DFT results

Q: What does PBEsol give for tetragonal Pb3Zr2S7 (#139)?
A: The density is 5.823 g/cm³, the mean distance to the nearest neighbour is 2.598 Å, the lattice constant a is 4.942 Å, the lattice constant c is 24.02 Å and the mean distance from the S site to its first shell of neighbours is 2.482 Å.

Task: estimate the MACE-MPA-0 (machine-learned potential) result for Zn3HgTe4 (P63mc).
Answer: shear modulus (Hill average) 18.45 GPa, Young's modulus (Hill average) 48.39 GPa, elastic constant C11 68.96 GPa, elastic constant C12 34.19 GPa, elastic constant C13 24.72 GPa and elastic constant C33 79.86 GPa

Q: What does GW (G0W0 from PBE) give for hexagonal BeLa2P2Te (#187)?
A: The calculated band gap is 2.2 eV.

Q: What does GFN1-xTB (tight binding) give for cubic Al4SbP3 (#215) (fixed Al4AsP3 cell)?
A: The bulk modulus is 80 GPa.

Q: What does LDA+SOC give for trigonal Sn5Ge7Si4 (#156)?
A: The calculated band gap is 0.0 eV.

Task: estimate the PBE+D3(BJ) result for rhombohedral BiSb3Se4Te2 (#160).
Answer: energy of formation -0.3 eV per atom

Task: estimate the MACE-MPA-0 (machine-learned potential) result for monoclinic Au2CuInSn4 (#10) (uniaxial strain ∥ [100]: +0.75%).
Answer: volume 24 Å³ per atom

Q: What does PBEsol give for orthorhombic BaSr2Ti3O9 (#65)?
A: The energy of formation is -3.3 eV per atom.

Q: What does r²SCAN+D3(BJ) give for trigonal InGa3Se3S (#156) (pressurized to 6 GPa)?
A: The lattice constant a is 3.662 Å, the lattice constant c is 15.08 Å, the density is 5.621 g/cm³, the mean distance to the nearest neighbour is 2.419 Å, the longest distance from In to its first shell of neighbours is 2.552 Å and the change in volume is -12.07 %.

Q: What does MACE-MPA-0 (machine-learned potential) give for orthorhombic ZrMoSi4 (#22)?
A: The volume is 15 Å³ per atom.

Q: What does PBE give for rhombohedral Sn5S2Se3 (#166) (uniaxial strain ∥ [100]: -2%)?
A: The volume is 26 Å³ per atom.

Q: What does PBE give for trigonal Ti3Nb3Al2C4 (#156)?
A: The density of states within about 0.4 eV of the Fermi level is 0.335 states/eV per atom.

Q: What does PBE+D3(BJ) give for trigonal In3GaSe4 (#156)?
A: The bulk modulus is 27 GPa.

Q: What does rVV10 give for trigonal Ge2Sc2O5 (#164)?
A: The lowest optical phonon at the zone centre (negative if imaginary) is -149.7 cm⁻¹.

Q: What does PET-MAD-S 1.6 (machine-learned potential) give for a free-standing 2D crystal of CuCl?
A: The mean in-plane Young's modulus of the sheet is 16.41 N/m.

Q: What does PBEsol give for rhombohedral GaAlAsSb (#160)?
A: The volume is 26 Å³ per atom.